We ran r2SCAN on a (112)-oriented surface of CaSiO₃ perovskite (No. 140) (remark: perhaps lowered by a distortion) and found that its surface energy per unit area is 1.07 J/m^2.
When Ti₂MnFeRuCu (No. 129) is calculated with r2SCAN, the site magnetic moment (max.) is 3.71 μ_B, the saturation magnetization is 0.08 T, the modulus of the electron spin polarization P(E_F) is 22 % and the energy of the lowest non-ferromagnetic order relative to the ferromagnetic state is -134 meV per magnetic atom.